* Hf2Te3 (R-3): r2SCAN+rVV10 interband ε2 (0.5 eV) 20, interband ε2 (0.75 eV) 25, interband ε2 (1 eV) 19, interband ε2 (1.25 eV) 14, interband ε2 (1.5 eV) 11, interband ε2 (2 eV) 9.1
* tetragonal SnIn12Mg3 (P4/mmm): r²SCAN interband ε2 (3 eV) 4.4, interband ε2 (5 eV) 0.94
* hexagonal Rh6HoGe4 (P-6m2): r²SCAN interband ε2 (3 eV) 14, interband ε2 (5 eV) 9.9
* rhombohedral InZrHfC (R3m): r²SCAN interband ε2 (0.5 eV) 34, interband ε2 (0.75 eV) 30, interband ε2 (1 eV) 27, interband ε2 (1.25 eV) 19, interband ε2 (1.5 eV) 15, interband ε2 (2 eV) 15
* tetragonal Ir6CoCr (P4/mmm): r²SCAN interband ε2 (3 eV) 22, interband ε2 (5 eV) 7.7
* rhombohedral Au4Mg2LaCa (R-3m): r²SCAN interband ε2 (3 eV) 7.4, interband ε2 (5 eV) 5.3
* tetragonal PtZr2Ge2 (P4/mbm): r²SCAN interband ε2 (0.5 eV) 35, interband ε2 (0.75 eV) 32, interband ε2 (1 eV) 30, interband ε2 (1.25 eV) 31, interband ε2 (1.5 eV) 29, interband ε2 (2 eV) 18
* tetragonal NbHf5Si4 (P4/m): r²SCAN interband ε2 (0.5 eV) 46, interband ε2 (0.75 eV) 31, interband ε2 (1 eV) 25, interband ε2 (1.25 eV) 21, interband ε2 (1.5 eV) 21, interband ε2 (2 eV) 18
* La4Mg7Ge6 (C2/m): r²SCAN interband ε2 (3 eV) 18, interband ε2 (5 eV) 7.6
* LaZrSb (P4/nmm): r2SCAN+rVV10 interband ε2 (3 eV) 12, interband ε2 (5 eV) 7.9
* monoclinic Cu5Ni (Cm): r²SCAN interband ε2 (3 eV) 9.2, interband ε2 (5 eV) 5.8
* trigonal barium disilicide (P-3m1): r²SCAN interband ε2 (0.5 eV) 10, interband ε2 (0.75 eV) 10, interband ε2 (1 eV) 10, interband ε2 (1.25 eV) 8.4, interband ε2 (1.5 eV) 8.9, interband ε2 (2 eV) 12
* hexagonal Hg3Y (P63/mmc): r²SCAN interband ε2 (0.5 eV) 104, interband ε2 (0.75 eV) 60, interband ε2 (1 eV) 47, interband ε2 (1.25 eV) 33, interband ε2 (1.5 eV) 26, interband ε2 (2 eV) 13
* monoclinic ZnCu3Pt2 (P21/m): r²SCAN interband ε2 (3 eV) 10, interband ε2 (5 eV) 6.0
* Nd2Ni7P4 (Pmn21): r²SCAN interband ε2 (3 eV) 11, interband ε2 (5 eV) 8.0
* rhombohedral ZnRh4Y3 (R-3m): r²SCAN interband ε2 (3 eV) 11, interband ε2 (5 eV) 11
* orthorhombic Al4IrNiSc2 (Amm2): r²SCAN interband ε2 (3 eV) 13, interband ε2 (5 eV) 9.7
* orthorhombic AlPdBa (Pbcm): r²SCAN interband ε2 (0.5 eV) 39, interband ε2 (0.75 eV) 31, interband ε2 (1 eV) 28, interband ε2 (1.25 eV) 24, interband ε2 (1.5 eV) 25, interband ε2 (2 eV) 18
* tetragonal Sn2Pt7YP2 (I4/mmm): r²SCAN interband ε2 (0.5 eV) 60, interband ε2 (0.75 eV) 52, interband ε2 (1 eV) 39, interband ε2 (1.25 eV) 29, interband ε2 (1.5 eV) 20, interband ε2 (2 eV) 26
* orthorhombic AlNi2Nd2 (Immm): r²SCAN interband ε2 (0.5 eV) 73, interband ε2 (0.75 eV) 49, interband ε2 (1 eV) 39, interband ε2 (1.25 eV) 35, interband ε2 (1.5 eV) 25, interband ε2 (2 eV) 23
* orthorhombic IrNiCoFe (Pmmm): r²SCAN interband ε2 (3 eV) 20, interband ε2 (5 eV) 6.1
* NiPSe (Pmn21): r²SCAN interband ε2 (3 eV) 18, interband ε2 (5 eV) 8.6
* rhombohedral Co2Fe5 (R-3m): r²SCAN interband ε2 (3 eV) 17, interband ε2 (5 eV) 5.3
* orthorhombic Zn3Pd5 (Cmmm): r²SCAN interband ε2 (0.5 eV) 52, interband ε2 (0.75 eV) 33, interband ε2 (1 eV) 25, interband ε2 (1.25 eV) 26, interband ε2 (1.5 eV) 25, interband ε2 (2 eV) 20